{"compound": "orthorhombic scandium platinum silicide (ScPtSi3)", "space_group": "Cmmm", "method": "DFT (r2SCAN)", "Fermi-level DOS projected onto Sc 3d orbitals (per eV per Sc atom)": 0.52, "Fermi-level DOS projected onto Pt 5d orbitals (per eV per Pt atom)": 0.10, "Fermi-level DOS projected onto Si 3p orbitals (per eV per Si atom)": 0.14}
{"compound": "hexagonal Ca-Y-In compound CaY5In3", "space_group": "P63/mcm", "method": "DFT (r2SCAN)", "Vzz(Ca) [×10²¹ V/m²]": -0.48, "calcium electric field gradient (EFG) asymmetry parameter": 0.00, "Ca quadrupolar coupling constant CQ (absolute value) [MHz]": 0.477, "Ca NQR frequency ν_NQR (highest line) [MHz]": 0.102, "Vzz(In) [×10²¹ V/m²]": 3.29, "indium electric field gradient (EFG) asymmetry parameter": 0.40}
{"compound": "monoclinic magnesium rhodium boride (Mg3Rh4B2)", "space_group": "P2/m", "method": "DFT (r2SCAN)", "first-neighbor distance r(B–B) [angstrom]": 1.91, "Rh–B nearest-neighbor distance [angstrom]": 2.12, "Mg–B nearest-neighbor distance [angstrom]": 2.60, "Mg–Rh nearest-neighbor distance [angstrom]": 2.67}
{"compound": "orthorhombic neodymium dysprosium sulfide (NdDyS3)", "space_group": "Pnma", "method": "DFT (r2SCAN)", "electron band mass [m0]": 0.40}